formula	case	method	remark	reaction energy (from the separated reactants to the adsorbed products) [eV]
clean Ru(0001)	reaction Ru(EtCp)2 → C14H17Ru* + H* (by C-H scission; Ru(EtCp)2 = bis(ethylcyclopentadienyl)ruthenium) at a full inhibitor layer of ethanethiol (bound by EtSH → C2H5S* + ½ H2; 6.3 per nm²), A = 1.57 nm² per cell	rev-vdW-DF2//r2SCAN+rVV10	not checked against measurements	1.95
bare Mo(110)	reaction Mo(CO)6 → Mo(CO)6* (between the inhibitors) at a full inhibitor layer of 2,2,6,6-tetramethyl-3,5-heptanedione (enol) (bound by Hthd → C11H19O2* + ½ H2; 1.3 per nm²), 1.54 nm² cell	optB88-vdW//r2SCAN+rVV10	not checked against measurements	-3.64